## I<sub>4</sub>SSb<sub>4</sub>Se<sub>3</sub> in Pm
PET-OMat-S+D3(BJ) (machine-learned potential) results
formation energy referenced to the Pnma phases of SbSeI and SbSI: 2.073 meV per atom